crystal; system; functional; remark; result
Si-for-Co substitution at the Σ5 (310)[001] STGB of fluorite CoSi2; substituting on the most compressed Co site, one antisite atom per 0.89 nm²; r2SCAN meta-GGA; not checked against measurements; solute segregation energy, referenced to a substitutional site in bulk CoSi2 (negative values favour segregation) 0.78 eV
amorphous HfO2 with 6.7 OH per nm²; "surface Hf atom (bonded to 6 O, and to Cl of the adsorbate; 3.2 Å below the adsorbate-free surface's top heavy atom) beside reacted SiCl4 (split into Cl3Si (on O) and Cl (on Hf)), coverage 0.84 per nm²"; HSE06 ΔSCF on r2SCAN+rVV10 geometries; "its lab check passed, but had no case like this; one small patch, and a learned potential made the glass; its calibration, in a metal, may not carry over; other products may be lower; less sure for a transition metal in a compound"; binding energy E_b of the hafnium 4f7/2 level with respect to the vacuum level of the surface without adsorbates (calibrated to one measured line) 20.85 eV
aqueous-phase F⁻ attack that cleaves the Si–N bond of the SiN_x model cluster Si(NH2)2F-NHSiH3; 6 added explicit waters, c(etchant) = 1 mol/L, along the associative path; LC-ωPBE-D3(BJ)/SMD//B3LYP-D4; this method missed its lab check; "ΔG(separated reactants → reactant complex) at 25 °C 9.8 kJ mol⁻¹; first transition-state free energy referenced to the reactants at infinite separation (silicon–oxygen bond formation, 25 °C) 41.6 kJ mol⁻¹; ΔG(INT1, adduct) at 25 °C relative to separated reactants 33.3 kJ mol⁻¹; ΔG(separated reactants → TS2) at 25 °C with 2 H transfers in TS2 47.1 kJ mol⁻¹; ΔG(IM2) relative to isolated reactants (adduct, T = 25 °C) 39.7 kJ mol⁻¹; Gibbs free energy change at 25 °C from the isolated reactants to the third transition state (transfer of hydrogen) 42.5 kJ mol⁻¹"
gas-phase reaction BH3 + NH3 → BH2(NH2) + H2; -; transition-state theory on CCSD(T)//PBE0-D3(BJ); "not checked against measurements; the barrier from the reactants' complex may be much higher"; "log10 of the pseudo-first-order rate constant in s⁻¹ at 100 Pa of co-reactant and 200 °C -1.3; log10 of the pseudo-first-order rate constant in s⁻¹ at 100 Pa of co-reactant and 300 °C -0.5; log10 of the pseudo-first-order rate constant in s⁻¹ at 100 Pa of co-reactant and 400 °C 0.0"
3C-SiC (space group F-43m) doped with 3.0×10²¹ cm⁻³ Sn occupying 6.25% of the Si sites; periodic neutral impurities, r2SCAN lattice of the undoped host, spin-orbit coupling neglected; LAK on r2SCAN geometries; not checked against measurements; "calculated intrinsic band gap of the host material 2.134 eV; calculated lowest unoccupied minus highest occupied band energy in the doped supercell over the k-point set 2.098 eV"
gallium nitride (GaN); Al_Ga–N_i, charge +2, spin 1/2, about C1 symmetry, nucleus: Ga with 4 N at 1.94 to 1.96 Å, 3.95 Å from the atom with the most spin; PBEsol on HSE06 geometries; the isotropic part lacks core polarization; "gallium-69 contact hyperfine constant -7.87 MHz; axial hyperfine coupling constant b of ⁶⁹Ga (with A∥ = a + 2b) 0.53 MHz"
a-SiO2 with a surface OH coverage of 4.1 per nm²; "reaction O-H* + Ru(cymene)(chd) → O-Ru(cymene)(chd·H)* (Ru(cymene)(chd) = (1,3-cyclohexadiene)(p-cymene)ruthenium) at a full inhibitor layer of (dimethylamino)trimethylsilane (bound by SiMe3(NMe2) + H* → SiC3H9* + C2H7N; 2.8 per nm²), in-plane cell area 1.45 nm²"; r2SCAN+rVV10; "a spectator ligand has slipped on or left its metal; one patch of a glass that a learned potential made; the slab has a lower form"; "net Bader charge of the reacting O atom at the TS -1.45 e; net Bader charge of the reacting H atom at the TS 0.27 e; net Bader charge of the reacting Ru atom at the TS 0.66 e; net Bader charge of the reacting C atom at the TS -0.11 e"
hafnon (hafnium silicate); Al_Si, charge 0, spin 1/2, about Cs symmetry, nucleus: Si with 4 O at 1.62 to 1.64 Å, 3.95 Å from the atom with the most spin; HSE06 hybrid DFT; a lower, rearranged state exists; integrated spin magnetization in the atom's Voronoi volume 0.000 electrons
reaction Ti(N(CH3)2)3(Cp)* + H* → Ti(N(CH3)2)2(Cp)* + HN(CH3)2* on Si-terminated C54-TiSi2(111); -; rev-vdW-DF2; this method puts whole depositions too far uphill; reaction energy with each species adsorbed separately -0.79 eV
adsorbed PH3 on bare Ti(0001); coverage 0.84 per nm², reacted: split into P (on Ti) and 3 × H (on Ti), 3 P-H bonds opened; rev-vdW-DF2; the program warned about an electronic state; shortest interfacial P-Ti bond, adsorbate P to substrate Ti 2.38 Å
gas-phase reaction PH2(NEt2) → PH + HNEt2; -; ωB97M(2)//PBE0-D3(BJ); not checked against measurements; enthalpy of reaction at 298 K 205.9 kJ mol⁻¹
amorphous Si3N4 surface with 4.3 NH2 nm⁻² and 4.3 NH nm⁻²; reaction NH2* + Hacac → acac* + NH3 (Hacac = acetylacetone (enol)), in-plane cell area 1.16 nm²; r2SCAN+rVV10; "this method missed its lab check on barriers; a higher saddle may lie on the way; its edge-sharing tetrahedra may be unusually reactive; one patch of a glass that a learned potential made; the slab has a lower form"; "E_a from the adsorbed state 0.81 eV; saddle-point energy relative to the isolated reactants 0.10 eV"